First-principles data

We ran DFT (r2SCAN) on Ta3Sb in Pm-3n and found that its volumetric mass density is 15.09 g/cm^3, its E_coh per atom is 6.77 eV per atom and its DOS at the Fermi level is 0.298 per eV per atom.
We ran diffusion Monte Carlo on cohesion (with LDA's fixed nodes) on BMgO3Rb in P2_13 and found that its E_coh (DMC) is 5.45 eV per atom.
When Rb2TeSe4 in C2/m is calculated with AFQMC on cohesion (with the RPA's size correction), the E_coh (AFQMC) is 2.772 eV per atom and the correlation share of E_coh is 58 %.
We ran PBEsol+DMFT at 600 K with a fixed double counting, paramagnetic on CoMgNi in Amm2 and found that its paramagnetic DMFT band gap is 0.0 eV, its m*/m_DFT from DMFT is 1.82, its γ_DMFT per f.u. is 21.2 mJ/(mol K²), its largest unscreened (instantaneous) local moment along one axis within DMFT is 1.50 μB and its largest dynamically screened local magnetic moment along a single axis in the paramagnetic phase (DMFT) is 0.61 μB.